Calculated properties

| crystal | space group | functional | remark | result |
|---|---|---|---|---|
| Ti$_{5}$Mn$_{4}$Ru | P4/mmm | DFT-r2SCAN | metallic, and in good metals electrons carry most of the heat | K/μ 1.21; longitudinal wave speed c$_{L}$ 5.18 km/s; v$_{t}$ 3.25 km/s; Debye velocity 3.58 km/s; Θ$_{D}$ 442 K; minimum lattice contribution to the thermal conductivity 1.1 W/(m K) |
| LaCo$_{3}$ | R-3m | DFT-r2SCAN | - | resistivity–mean free path product along the worst axis 41.7 ×10⁻¹⁶ Ω m² |
| NaLiGaI$_{3}$ | P2$_{1}$/m | r2SCAN+rVV10 | - | abs(C$_{Q}$) for Li 0.026 MHz; highest zero-field quadrupole resonance frequency of the Li nuclei 0.013 MHz; electric field gradient (EFG) V$_{zz}$ at gallium nuclei -0.67 ×10²¹ V/m²; EFG asymmetry parameter η at the Ga site 0.22; abs(C$_{Q}$) for Ga 2.76 MHz; highest zero-field quadrupole resonance frequency of the Ga nuclei 1.39 MHz |
| TlBiP$_{2}$S$_{6}$ | P2$_{1}$ | DFT-r2SCAN | - | number of electrons in occupied 6s states per Tl atom 2.0; mean energy of the filled thallium 6s states measured from the valence band edge -3.59 eV; number of electrons in occupied 6p states per Tl atom 0.8; number of electrons in occupied 6s states per Bi atom 2.0; mean energy of the filled bismuth 6s states measured from the valence band edge -10.15 eV; number of electrons in occupied 6p states per Bi atom 2.1 |
| Cr2P5O16 | P2/c | r2SCAN+U shifted to the HSE06 gap | - | static refractive index n(0) 2.37; ε$_{∞}$ 5.63; index of refraction at 589 nm 1.58; birefringence Δn at long wavelengths 1.086; 589 nm birefringence 0.489; absorption threshold for vertical transitions at α = 1 μm⁻¹ 0.64 eV |
| Li$_{2}$YPuO$_{6}$ | R-3 | DFT-r2SCAN | - | closest Li–O contact distance 1.97 Å; closest Pu–O contact distance 2.00 Å; closest Y–O contact distance 2.27 Å |
| Rh2Ir3Pt2 | Cmmm | DFT-r2SCAN | - | density of states at the Fermi level 1.14 per eV per atom |
| Ca$_{3}$Ni$_{4}$Cu$_{4}$ | I-43m | DFT-r2SCAN | - | ε$_{2}$ at 3 eV excluding the intraband (Drude) term 8.6; ε$_{2}$ at 5 eV excluding the intraband (Drude) term 4.9 |
| PtSn5 | I4/mcm | DFT-r2SCAN | - | number of electrons in occupied 5d states per Pt atom 9.0; mean energy of the filled platinum 5d states measured from the Fermi level -3.82 eV; number of electrons in occupied 5s states per Sn atom 1.6; mean energy of the filled tin 5s states measured from the Fermi level -6.82 eV; number of electrons in occupied 5p states per Sn atom 2.4; mean energy of the filled tin 5p states measured from the Fermi level -3.48 eV |
| RbNaMg2As2 | P4mm | r2SCAN+rVV10 | - | m$_{e}$* (DOS) 0.17 m_e; N$_{c}$ at 300 K 1.8e+18 cm^-3; energy separation between the two lowest conduction bands 1.13 eV; hole effective mass 0.79 m_e; hole density-of-states effective mass 3.4 m_e; 300 K effective density of valence-band states N$_{V}$ 1.6e+20 cm^-3 |
| Hf2RhPt | Cmcm | DFT-r2SCAN | - | closest Hf–Pt contact distance 2.72 Å; closest Hf–Rh contact distance 2.75 Å |
| Pd$_{2}$PtSn$_{4}$ | R-3m | DFT-r2SCAN | - | number of electrons in occupied 5p states per Sn atom 2.5; mean energy of the filled tin 5p states measured from the Fermi level -3.55 eV |